Computed values

monoclinic Mn1 P2 Rb2 S6 (space group P2_1/c, No. 14), (010) surface plane, 18.3 Å film by r2SCAN → IP 4.43 eV
trigonal F3 Y1 (space group P-3c1, No. 165), (0001) surface plane, 3.5 Å film by r2SCAN+SOC → IP 8.96 eV
trigonal Br6 In1 Sn1 Y1 (space group P312, No. 149), (11-20) surface plane, 11.1 Å film by LDA → IP 6.06 eV
hexagonal As1 Bi1 K6 (space group P-6m2, No. 187), (11-20) surface plane, 11.9 Å film by r2SCAN → IP 2.58 eV
monoclinic S3 Sb1 Sc1 (space group P2_1/m, No. 11), nanosheet, 2 layers by LDA → IP 5.87 eV
monoclinic F8 Mg1 Y2 (space group C2/m, No. 12), (010) surface plane, 10.5 Å film by HSE06 → IP 9.89 eV
Mo4 S5 Se2 Te1, neutral vacancy on the selenium sublattice (site 2 of 2) in a sheet, 36-atom cell by r2SCAN (remark: doubtful) → IP 5.41 eV
orthorhombic Cs2 Te3 (space group Immm, No. 71), (100) surface plane, 4.4 Å film by LAK → IP 3.59 eV
Zn4SSe3 (space group P3m1), (11-20) surface, 5.9 Å film by HSE06 → IP 6.61 eV
Pb6S2SeTe3 (space group C2/m), (010) surface, 6.6 Å film by r2SCAN → IP 4.41 eV
monoclinic Fe1 S1 Se1 (space group P2_1/c, No. 14), (010) surface plane, 5.5 Å film by r2SCAN+rVV10 → IP 5.25 eV
ZrGe2O6 (space group P-31m), (11-20) surface, 9.8 Å film by HSEsol → IP 8.72 eV
tetragonal Br4 Cs5 H1 (space group I4/mmm, No. 139), (001) surface plane, 17.6 Å film by HISS+SOC → IP 4.75 eV
scheelite-type CsTcO4, (001) surface plane, 7.0 Å film by r2SCAN → IP 7.51 eV
monoclinic Ge2 I6 Sr1 (space group C2/m, No. 12), nanosheet, 1 layer by HSE06 → IP 6.61 eV
cubic Al1 F6 Na1 Tl2 (space group Fm-3m, No. 225), (110) surface plane, 5.9 Å film by r2SCAN → IP 7.15 eV
trigonal Al2 O6 Pb1 Zr1 (space group P-3m1, No. 164), (11-20) surface plane, 6.9 Å film by PBEsol → IP 4.56 eV
tetragonal F1 H3 K4 (space group I4/mmm, No. 139), (100) surface plane, 8.2 Å film by PBEsol → IP 3.75 eV
rhombohedral Li2 Mg1 N2 Zn1 (space group R3m, No. 160), (11-20) surface plane, 8.7 Å film by PBEsol → IP 3.73 eV
monoclinic O4 W1 Zn1 (space group P2_1/c, No. 14), (001) surface plane, 10.3 Å film by vdW-DF3-opt1 → IP 7.45 eV
cubic H1 N1 Zr1 (space group F-43m, No. 216), (110) surface plane, 3.5 Å film by r2SCAN+SOC → IP 5.14 eV
Ca2 O4 V1, (010)-oriented film, about 14 Å thick (on the ordered crystal's own axes), with Mg for the outermost Ca by PBEsol → IP 3.76 eV
monoclinic Cd1 Mg1 Se1 Te1 (space group Cc, No. 9), (010) surface plane, 13.2 Å film by r2SCAN → IP 6.03 eV
Br2 S2 Zr1, chlorine substitutional on bromine in a sheet, 6.25% Cl by PBEsol (remark: doubtful: the result may have an error that comes from the set-up or the analysis) → IP 6.14 eV